Q: What does HSE06 give for the (0001) surface plane of hexagonal TaRh3 in No. 194 (t_film = 19.9 Å)?
A: The work function is 4.75 eV.